DFT results

* Hf2WIn (P4/mmm): DFT (r2SCAN) resistivity × MFP, worst axis 19.0 ×10⁻¹⁶ Ω m²
* Ba4As (Cm): r2SCAN+rVV10 resistivity × MFP, worst axis 142 ×10⁻¹⁶ Ω m², current spin polarisation P 1 %
* Ca2In17 (R-3m): DFT (r2SCAN) resistivity × MFP, worst axis 19.6 ×10⁻¹⁶ Ω m²
* Zr4N5 (I4/m): DFT (r2SCAN) resistivity × MFP, worst axis 25.3 ×10⁻¹⁶ Ω m²
* MgPd8Te2 (C2/m): DFT (r2SCAN) resistivity × MFP, worst axis 28.6 ×10⁻¹⁶ Ω m²
* MgCuZn (Imma): DFT (r2SCAN) resistivity × MFP, worst axis 13.4 ×10⁻¹⁶ Ω m²
* Hf2AuZn16 (R3m): DFT (r2SCAN) resistivity × MFP, worst axis 21.6 ×10⁻¹⁶ Ω m²
* YHf3Pd12 (P4/mmm): DFT (r2SCAN) resistivity × MFP, worst axis 61.4 ×10⁻¹⁶ Ω m²
* Ti2Rh3Sn (P-3m1): DFT (r2SCAN) resistivity × MFP, worst axis 24.1 ×10⁻¹⁶ Ω m²
* Mn4Pd5In (Pmmm): DFT (r2SCAN) resistivity × MFP, worst axis 62.8 ×10⁻¹⁶ Ω m²
* MgPd3Au2 (Cmmm): DFT (r2SCAN) resistivity × MFP, worst axis 16.2 ×10⁻¹⁶ Ω m²
* CaNbN2 (R-3m): DFT (r2SCAN) resistivity × MFP, worst axis 20.1 ×10⁻¹⁶ Ω m²
* Ir2Ge3 (R-3c): DFT (r2SCAN) resistivity × MFP, worst axis 22.4 ×10⁻¹⁶ Ω m²
* Ni8Zn2As (Immm): DFT (r2SCAN) resistivity × MFP, worst axis 18.6 ×10⁻¹⁶ Ω m²
* SrNi2Al9 (I41/amd): DFT (r2SCAN) resistivity × MFP, worst axis 27.2 ×10⁻¹⁶ Ω m²
* Sc6MnIr5 (Cmmm): DFT (r2SCAN) resistivity × MFP, worst axis 28.1 ×10⁻¹⁶ Ω m², current spin polarisation P 59 %
* Sr2Rh3Ga5 (Ibam): DFT (r2SCAN) resistivity × MFP, worst axis 26.9 ×10⁻¹⁶ Ω m²
* Mg2Cu3Ga2 (C2/m): DFT (r2SCAN) resistivity × MFP, worst axis 21.3 ×10⁻¹⁶ Ω m²
* La2AgZn7 (P-4m2): DFT (r2SCAN) resistivity × MFP, worst axis 20.1 ×10⁻¹⁶ Ω m²
* GaZr2Te4 (C2/m): r2SCAN+rVV10 resistivity × MFP, worst axis 64.8 ×10⁻¹⁶ Ω m²
* La2MgAu4Si3 (P-4m2): DFT (r2SCAN) resistivity × MFP, worst axis 24.7 ×10⁻¹⁶ Ω m²
* SrCa8Ag6 (R-3): DFT (r2SCAN) resistivity × MFP, worst axis 21.7 ×10⁻¹⁶ Ω m²
* HfPd8 (I4/mmm): DFT (r2SCAN) resistivity × MFP, worst axis 10.5 ×10⁻¹⁶ Ω m²
* Fe3Co (Cmme): DFT (r2SCAN) resistivity × MFP, worst axis 12.1 ×10⁻¹⁶ Ω m², current spin polarisation P 74 %
* Ba4Mg3In (P4/mmm): DFT (r2SCAN) resistivity × MFP, worst axis 33.4 ×10⁻¹⁶ Ω m²
* VNi4Ir (C2/m): DFT (r2SCAN) resistivity × MFP, worst axis 10.9 ×10⁻¹⁶ Ω m², current spin polarisation P 15 %
* Pd4GaBi5 (C2/m): DFT (r2SCAN) resistivity × MFP, worst axis 37.0 ×10⁻¹⁶ Ω m²
* Ca2HfPt7As3 (I-4m2): DFT (r2SCAN) resistivity × MFP, worst axis 44.8 ×10⁻¹⁶ Ω m²
* CaYAuZn (P4mm): DFT (r2SCAN) resistivity × MFP, worst axis 19.6 ×10⁻¹⁶ Ω m²
* Ti8Ni3Pd (P4/mmm): DFT (r2SCAN) resistivity × MFP, worst axis 19.2 ×10⁻¹⁶ Ω m²
* Li4Gd3Pb4 (Immm): DFT (r2SCAN) resistivity × MFP, worst axis 72.0 ×10⁻¹⁶ Ω m²
* Ag15InSn4 (P4/mmm): DFT (r2SCAN) resistivity × MFP, worst axis 13.5 ×10⁻¹⁶ Ω m²